crystal & symmetry & functional & remark & result & experimental value \\
\hline
Y2ZnS4 & Pnma & HSE06 & - & calculated E$_{g}$ (direct) 3.38 eV & - \\
Sc$_{3}$RhO$_{6}$ (0001) & #146 & r²SCAN+rVV10 & - & specific surface energy 1.92 J/m^2 & - \\
ZrNiAg$_{2}$ & #47 & r2SCAN & - & theoretical density 8.93 g/cm^3; energy relative to competing phases 24 meV atom⁻¹; N(E$_{F}$) 0.51 per eV per atom & - \\
FeScRuO5 & P-1 & r²SCAN+U & - & ΔH$_{f}$ -2.14 eV per atom & - \\
In$_{3}$Ge$_{2}$ & #147 & r2SCAN & - & ΔH$_{f}$ 0.04 eV per atom & - \\
wurtzite GaAs & - & r²SCAN+rVV10 & - & theoretical density 5.34 g/cm^3; crystal binding energy relative to isolated atoms 3.48 eV per atom & GaAs (F-43m): density = 5.31 g/cm³ (crystalline), cohesive energy = 146 kcal/mol \\
Ce3HfO8 & Pm-3m & r2SCAN & - & V/N 12.7 Å3/atom & - \\
BaIn$_{2}$BiSb (110) & #10 & r²SCAN+rVV10 & - & specific surface energy 0.52 J/m^2 & - \\
BiSbPo2Te & P21/m & r²SCAN+rVV10 & - & ΔH$_{f}$ -0.15 eV per atom & - \\
FeAlSi & #129 & r2SCAN & - & ΔH$_{f}$ -0.23 eV per atom & - \\
Fe$_{2}$Ti$_{2}$O$_{7}$ & #8 & r²SCAN+U & - & elastic shear modulus 28 GPa; modulus of elasticity in tension 75 GPa & - \\
CrSeBr & Pmmn & r²SCAN+rVV10 & the magnetic order is undecided & maximum local moment m$_{max}$ 2.91 μB; saturation magnetisation μ_0M_s 0.49 T; energy change from FM to the most stable non-FM ordering 0.0 meV per magnetic atom & - \\
LaTh$_{2}$Mn$_{3}$C$_{6}$ & #38 & r2SCAN & - & ΔH$_{f}$ -0.29 eV per atom & - \\
Bi$_{4}$TeS$_{5}$ & #26 & r²SCAN+rVV10 & - & theoretical density 6.67 g/cm^3; energy relative to competing phases 25 meV atom⁻¹; crystal binding energy relative to isolated atoms 3.21 eV per atom & - \\
Cs3Na2SiP3 & Cmce & LAK & - & calculated VBM–CBM gap 1.68 eV & - \\
Fe$_{4}$Rh$_{3}$Pd (201) & #123 & r2SCAN & - & E$_{vac}$ − E$_{F}$ 4.71 eV & - \\
Pb$_{2}$MnSi$_{2}$O$_{7}$Br & #100 & HSE06 & - & net spin moment 0.00 Bohr magnetons per atom & - \\
VFe$_{4}$Co & #123 & r2SCAN & - & bulk modulus B 166 GPa & - \\
AgInO(AsO$_{4}$) & #11 & r²SCAN+rVV10 & - & theoretical density 6.29 g/cm^3; energy relative to competing phases 74 meV atom⁻¹; crystal binding energy relative to isolated atoms 4.12 eV per atom & - \\
RuSiO$_{5}$ & #15 & r²SCAN+rVV10 & the magnetic order is undecided & maximum local moment m$_{max}$ 0.99 μB; saturation magnetisation μ_0M_s 0.00 T; abs((N_↑ − N_↓)/(N_↑ + N_↓)) at E$_{F}$ 0.00 %; energy change from FM to the most stable non-FM ordering -1 meV per magnetic atom & - \\
CaMnTiN3 & C2/m & r2SCAN & - & maximum local moment m$_{max}$ 2.96 μB; energy change from FM to the most stable non-FM ordering -145 meV per magnetic atom & - \\
Li2AlBO4 & I-4 & AFQMC on cohesion (with the RPA's size correction) & - & cohesive energy from auxiliary-field quantum Monte Carlo 5.77 eV per atom; correlation fraction of the cohesive energy (E$_{coh}$^corr/E$_{coh}$) 29 % & - \\
CaPtTl$_{2}$ & #63 & derived from r²SCAN and from the RPA on formation and cohesion (on r²SCAN's orbitals) & - & RPA–DFT formation energy discrepancy 0.07 eV per atom & - \\
Fe$_{2}$CoNi (110) & #225 & r2SCAN & - & E$_{vac}$ − E$_{F}$ 4.76 eV & - \\